Computed values

La₂Pd₂Cu(100) slab (Immm, no. 71), 6.8 Å film / PET-OMat-S (machine-learned potential) / surface energy γ 0.92 J/m2
As₂SSe₂ (C2/m, no. 12), Cl replacing Se (3-fold site), 1 in 12 / HSE06+D3 / calculated widest band gap in the vicinity of the Fermi level 0.587 eV / calculated occupied-unoccupied gap 0.455 eV / total spin magnetic moment of the cell 1 μB / maximum spin magnetic moment on a single atom 0.173 μB; vs expt.: undoped As2SSe2 (amorphous): optical gap = 1.94 eV
ErCuAl (P-62m, no. 189) / TASK / net spin moment 1.05 μB/atom; vs expt.: saturation moment per atom = 2.42 μB (Fe2P type, printed per rare-earth atom)
Pt₃PdSe₈ (R-3m, no. 166), two-dimensional (2D) nanosheet, 2 layers / optB86b-vdW / electron affinity 5.11 eV
DyAgPb (P63mc) / CHGNet 0.3.0 (machine-learned potential) / atomic volume 25.1 A^3/atom
Ni₄Cu₅ (I4/mmm, no. 139) / PET-OMat-S (machine-learned potential) / elastic stiffness coefficient c44 102.6 GPa / Hill-averaged Poisson ratio 0.321 / aggregate compressional wave velocity V_P 5.400 km s⁻¹ / polycrystalline shear wave velocity 2.773 km s⁻¹ / Debye temperature Θ_D from the average sound velocity 412.6 K
Zr₂InN(11-20) slab (R-3m, no. 166), 9.8 Å film / r2SCAN / electron work function 3.33 eV
YMn₂Ge₂ (I4/mmm, no. 139) / HISS / DOS within ~0.4 eV of E_F 0.224 states/eV per atom / spin polarization near the Fermi level -27.48 % / maximum spin magnetic moment on a single atom 4.198 μB; vs expt.: ordered moment = 2.95 μB (for Mn)